DFT results

W3SeS4Te (space group Cm, #8) was studied in vdW-DF (remark: doubtful: it includes the strain energy of another functional's geometry), where its E_mix (ref. W3Se5Te and W3S5Te, both Cm) equals -6.893 meV atom⁻¹.